{"compound": "orthorhombic titanium monosilicide (TiSi)", "space_group": "Pnma", "system": "antimony-on-titanium substitution (Sb_Ti)", "method": "optB86b-vdW on r2SCAN geometries", "remark": "not checked against measurements", "solution energy (against bulk Sb and bulk Ti) [eV]": 4.92}
{"compound": "Ru2Al3", "space_group": "I4/mmm", "system": "Bi on Al's site, the lowest of the inequivalent sites", "method": "PBEsol on r2SCAN geometries", "remark": "not checked against measurements", "solution energy (against bulk Bi and bulk Al) [eV]": 2.68}
{"compound": "an extra Ir atom in amorphous Ta2O5", "system": "charge +3, Fermi level at mid-gap, mean over cells' lowest sites", "method": "r2SCAN+rVV10 on r2SCAN geometries", "remark": "not checked against measurements; a learned potential made the glass", "solution energy (against bulk Ir) [eV]": 2.11, "solution energy (against a free Ir atom) [eV]": -5.47}
{"compound": "orthorhombic nickel monosilicide (NiSi)", "space_group": "Pnma", "system": "scandium-on-nickel substitution (Sc_Ni), chemical-potential range limited by precipitation of the pure elements or by vacancies forming spontaneously, without other compounds as competing phases", "method": "r²SCAN", "remark": "not checked against measurements", "solution energy (Ni-rich, Sc from bulk Sc) [eV]": 2.16, "solution energy (Si-rich, Sc from bulk Sc) [eV]": 1.21}
{"compound": "amorphous Ru50Zr50 with one added Au atom", "system": "largest interstitial voids as initial sites, relaxed, arithmetic mean over sites", "method": "RPBE on r2SCAN geometries", "remark": "not checked against measurements; a learned potential made the glass", "solution energy (against bulk Au) [eV]": -0.33, "solution energy at the easiest hop's saddle (against bulk Au) [eV]": 0.59}
{"compound": "an extra Ge atom in organosilicate glass (SiCOH) with one methyl group to three Si", "system": "charge +1, Fermi level at mid-gap, mean over cells' lowest sites", "method": "DD-PBE0 on r2SCAN geometries", "remark": "not checked against measurements; the glass is a bond-switching model", "solution energy (against a free Ge atom) [eV]": -0.89}
{"compound": "trigonal diniobium nitride (Nb2N)", "space_group": "P-31m", "system": "indium-on-nitrogen substitution (In_N), lowest-energy inequivalent site, rich limits bounded by the elemental phases or spontaneous vacancy formation, competing compounds not considered", "method": "optB86b-vdW on r2SCAN geometries", "remark": "not checked against measurements", "solution energy (Nb-rich, In from bulk In) [eV]": 6.38, "solution energy (N-rich, In from bulk In) [eV]": 9.53}
{"compound": "amorphous Al3O3N with one added Mo atom", "system": "q = +1, E_F = E_g/2 above the VBM, average of the lowest-energy sites of all cells", "method": "r2SCAN+rVV10 on r2SCAN geometries", "remark": "not checked against measurements; a learned potential made the glass", "solution energy (against bulk Mo) [eV]": 3.25, "solution energy (against a free Mo atom) [eV]": -2.74}